Simulation summary

Cu2Ni3Se8 (C2/m) by r²SCAN => nearest-neighbour bond length d(Ni–Se) 2.38 Å, nearest-neighbour bond length d(Cu–Se) 2.43 Å
Tm-123 (Ba2TmCu3O7) by r²SCAN (remark: metallic, and in good metals electrons carry most of the heat) => ratio of bulk modulus to shear modulus 1.93, longitudinal wave velocity 5.43 km s⁻¹, transverse elastic wave velocity vt 3.01 km s⁻¹, average sound speed v_avg 3.35 km s⁻¹, Debye temperature TD 424 K, minimal lattice thermal conductivity (k_min) 1.1 W/(m·K)
α-CdSO4 (Pmn2_1) by r2SCAN shifted to the HSE06 gap => photon energy hν at the 1 per micron onset of direct absorption 6.66 eV, theoretical absorption edge offset above Eg 1.40 eV, photon energy hν at the 10 per micron onset of direct absorption 7.18 eV, α at 589 nm (direct transitions only) 0.00 per μm, limiting efficiency of a 0.5-micrometre-thick solar cell based on the direct absorption spectrum 0.0 %
Y2Pd4Al3 (Cmce) by r²SCAN => real part of the dielectric function at 633 nm -5.9, ε2 at 633 nm 15